Simulation summary

[DD-PBE0 on HSE06 geometries] alpha-quartz germania, nearest-neighbor Y_Ge–Al_Ge pair, charge -1, spin 1/2, about C1 symmetry, nucleus: Ge with 4 O at 1.72 to 1.75 Å, 3.09 Å from the atom with the most spin: quadrupole coupling eQVzz/h of ⁷³Ge = 24.1 MHz, net spin on the atom (in its Voronoi cell) = -0.002 electrons